Calculated properties

compound  space group  case  functional  remark  result
ordered GaSe₀.₆₂₅S₀.₃₇₅  P3m1, No. 156  -1% biaxial strain in the (0001) plane  r2SCAN+D3(BJ)  -  V/N 23 A^3/atom
ScZnTlC₂  P-4m2, No. 115  at 20 GPa  MACE-MPA-0 (machine-learned potential)  -  V/N 14 A^3/atom
GaAlAs2  Ima2  -  PET-MAD-S 1.6 (machine-learned potential)  -  V/N 23 A^3/atom
Ba₃Ti₂O₇  Fmm2, No. 42  -  r²SCAN  -  V/N 14 A^3/atom
CdMg₂Bi₂  P-3m1, No. 164  -  PET-OMat-S (machine-learned potential)  -  lowest zone-center optical phonon frequency (negative if imaginary) 47.85 cm-1
MoTe₄Br  -  nanosheet  r²SCAN  -  E_vac − E_CBM 4.0 eV
TiIn  P4/mmm, No. 123  -0.75% uniaxial strain along [100]  GGA-PBEsol  -  theoretical electronic band gap 0.0 eV
cubic perovskite SrNbO3  Pm-3m  -  PBEsol+SOC  doubtful  near-Fermi-level density of states (DOS, window half-width ≈ 0.2 eV) 0.248 states/eV per atom
ordered In₀.₆Ga₀.₂Al₀.₂Sb  Cm, No. 8  +3% biaxial strain in the (100) plane  GGA-PBE  -  maximum distance from Ga to its first-shell neighbors 2.790 angstrom; ε⊥ (normal to the (100) plane) -1.926 %
cubic pyrochlore Pb₂Nb₂O₇  -  -  DFT-LDA  -  theoretical electronic band gap 1.1 eV
SnSrTi₂O₆  Fm-3m, No. 225  -  GGA-PBEsol  -  V/N 12 A^3/atom
Pb₆SeTe₅  P-3m1, No. 164  +2% uniaxial strain along [11-20]  r²SCAN  -  mh* (harmonic average over directions) 0.130 m_0; E_strain 2.054 meV/atom; uniaxial stress (+ tensile, − compressive) 0.981 GPa